a HfLi$_{2}$Na$_{2}$O$_{4}$(001) slab (C2/m) (film thickness 6.1 Å) was studied in vdW-DF2 (remark: doubtful: it includes the strain energy of another functional's geometry), where its surface energy γ equals 0.57 J/m².
Experimentally, ZrO2 (amorphous) has a mean surface energy of 0.5 J/m² (surface in air, drop solution calorimetry). a ferroelectric orthorhombic zirconia(110) slab (film thickness 7.3 Å) was studied in HSE06, where its surface energy γ equals 1.46 J/m².
an ordered Mg$_{0.75}$Zn$_{0.25}$O(100) slab (Imm2) (film thickness 5.2 Å) was studied in HISS (remark: doubtful: it includes the strain energy of another functional's geometry), where its surface energy γ equals 1.30 J/m².
a vacancy-ordered double perovskite rubidium hexabromopalladate(110) slab (film thickness 3.6 Å) was studied in r2SCAN+D3(BJ)-ATM, where its surface energy γ equals 0.20 J/m².
The (001) surface of Ba9Ga4 (I4/m) (8.4 Å film) was studied in r²SCAN, where its surface energy γ equals 0.41 J/m².
an YB(100) slab (Cmcm) (film thickness 3.5 Å) was studied in HSE06 (remark: doubtful: it includes the strain energy of another functional's geometry), where its surface energy γ equals 1.61 J/m².
Within r2SCAN+SOC, the (110) surface of Heusler ScCu2Ga (Fm-3m) (10.8 Å film) is found to have a surface energy γ of 1.53 J/m².
an Al$_{2}$CuPd$_{6}$(001) slab (Fmmm) (film thickness 18.2 Å) was studied in r2SCAN+D3(BJ), where its surface energy γ equals 2.10 J/m².
a Cu$_{2}$CaAs$_{2}$(100) slab (P4/nmm) (film thickness 6.2 Å) was studied in HSE06 (remark: doubtful: it includes the strain energy of another functional's geometry), where its surface energy γ equals 0.80 J/m².
Within r²SCAN, a CuPd$_{2}$Sc(100) slab (I4/mmm) (film thickness 6.0 Å) is found to have a surface energy γ of 1.70 J/m².
Within vdW-DF-cx, an AgZrHf(110) slab (P4/mmm) (film thickness 9.0 Å) (remark: doubtful: it includes the strain energy of another functional's geometry) is found to have a surface energy γ of 2.09 J/m².
The (100) surface of Ta3Mo5 (I4mm) (6.7 Å film) was studied in PBEsol, where its surface energy γ equals 3.15 J/m².
a MoW$_{2}$Ta$_{3}$(110) slab (P4/mmm) (film thickness 6.8 Å) was studied in EAM (force field), where its surface energy γ equals 2.19 J/m².
The (110) surface of ZrTaC (C2/m) (9.1 Å film) was studied in r²SCAN, where its surface energy γ equals 2.83 J/m².
a TlCs$_{2}$Cl$_{5}$(100) slab (I4mm) (film thickness 19.3 Å) was studied in PET-OMAD-S+D3(BJ) (machine-learned potential), where its surface energy γ equals 0.21 J/m².
a Zn$_{3}$NiY(010) slab (P2$_{1}$/m) (film thickness 8.0 Å) was studied in LDA (remark: doubtful: it includes the strain energy of another functional's geometry), where its surface energy γ equals 1.47 J/m².
In experiments on CaO (Fm-3m), the mean surface energy is 1.31 J/m² (296 K, total surface energy, heat of solution). Within rigid-ion Morse (force field), the (10-11) surface of CaO (P63/mmc) (8.3 Å film) is found to have a surface energy γ of 1.18 J/m².
Within vdW-DF2, an IrLaGe(001) slab (P2$_{1}$3) (film thickness 9.7 Å) (remark: doubtful: it includes the strain energy of another functional's geometry) is found to have a surface energy γ of 1.07 J/m².
a FeMgF$_{4}$(001) slab (C2/c) (film thickness 7.1 Å) was studied in HSE06, where its surface energy γ equals 0.50 J/m².
a Ba$_{3}$Na$_{3}$AsSb$_{2}$(10$\bar{1}$0) slab (P$\bar{6}$2m) (film thickness 21.6 Å) was studied in revTPSS (remark: doubtful: it includes the strain energy of another functional's geometry), where its surface energy γ equals 0.60 J/m².
Within r²SCAN, an Au$_{2}$CaSr$_{2}$(100) slab (P4/mbm) (film thickness 12.1 Å) (remark: doubtful: it includes the strain energy of another functional's geometry) is found to have a surface energy γ of 0.67 J/m².
Within r²SCAN, an InCu$_{2}$Pd$_{8}$(100) slab (C2/m) (film thickness 19.8 Å) is found to have a surface energy γ of 1.75 J/m².
a CuGeNO(010) slab (Pmc2$_{1}$) (film thickness 13.5 Å) was studied in r²SCAN, where its surface energy γ equals 1.51 J/m².
Within r²SCAN, a Zn$_{2}$MgSe$_{3}$(100) slab (I$\bar{4}$m2) (film thickness 4.0 Å) is found to have a surface energy γ of 0.38 J/m².
Within PET-MAD-S 1.6 (machine-learned potential), the (010) surface of AgCuGeSe3 (Cc) (18.1 Å film) is found to have a surface energy γ of 0.33 J/m².
Within r2SCAN+D3(BJ)-ATM, an InTi$_{4}$MgN$_{2}$(11$\bar{2}$0) slab (P$\bar{6}$m2) (film thickness 4.6 Å) (remark: doubtful: it includes the strain energy of another functional's geometry) is found to have a surface energy γ of 2.14 J/m².
Within MS1, the (010) surface of SrScCuTe3 (P21/m) (10.5 Å film) (remark: doubtful: it includes the strain energy of another functional's geometry) is found to have a surface energy γ of 0.56 J/m².
Within r2SCAN+rVV10, a Sn$_{2}$Ag$_{8}$Mg(110) slab (C2/m) (film thickness 7.9 Å) (remark: doubtful: it includes the strain energy of another functional's geometry) is found to have a surface energy γ of 1.19 J/m².
Within r2SCAN+rVV10, an ordered Hf$_{0.5}$Zr$_{0.5}$N(010) slab (C2/m) (film thickness 7.9 Å) (remark: doubtful: it includes the strain energy of another functional's geometry) is found to have a surface energy γ of 2.94 J/m².
The (010) surface of MgSc6Cu5 (Cmmm) (6.9 Å film) was studied in BEEF-vdW (remark: doubtful: it includes the strain energy of another functional's geometry), where its surface energy γ equals 1.27 J/m².
a Be$_{2}$LiNaAs$_{2}$(11$\bar{2}$0) slab (P$\bar{3}$m1) (film thickness 7.6 Å) was studied in HSE06, where its surface energy γ equals 0.63 J/m².
a PdPt$_{4}$Ti$_{5}$(110) slab (P4/mmm) (film thickness 3.9 Å) was studied in PET-OMat-S (machine-learned potential), where its surface energy γ equals 1.90 J/m².